DFT results

Within SevenNet-0 (machine-learned potential), rock-salt LiCl (Fm-3m) (+1% biaxial strain in the (111) plane) is found to have an E<sub>strained</sub> − E<sub>unstrained</sub> of 0.859 meV/atom and an average in-plane normal stress (+ tensile, − compressive) of 0.797 GPa. monoclinic GaCuAsCl (Cc) (+1.5% uniaxial strain along [010], other dimensions held) was studied in MACE-MPA-0 (machine-learned potential), where its E<sub>strained</sub> − E<sub>unstrained</sub> equals 0.510 meV/atom and its stress along the uniaxial loading direction (positive for tension) equals 0.443 GPa. SiO2 (P6222) (-1% biaxial strain in the (11-20) plane) was studied in Vashishta (force field), where its E<sub>strained</sub> − E<sub>unstrained</sub> equals 0.810 meV/atom and its average in-plane normal stress (+ tensile, − compressive) equals -0.988 GPa. Within r2SCAN meta-GGA, monoclinic LuLaO<sub>3</sub> (C2/m) (+2% uniaxial strain along [100]) is found to have an E<sub>strained</sub> − E<sub>unstrained</sub> of 1.705 meV/atom and a stress along the uniaxial loading direction (positive for tension) of 2.025 GPa.